DFT results

C26H39Cl2N2O4Sc in C2, no. 5 was studied in r2SCAN+rVV10, where its average net Bader charge per N atom equals -1.28 e, its average net Bader charge per H atom equals 0.03 e, its average net Bader charge per Sc atom equals 2.04 e, its average net Bader charge per C atom equals 0.21 e, its average net Bader charge per O atom equals -1.13 e and its average net Bader charge per Cl atom equals -0.74 e.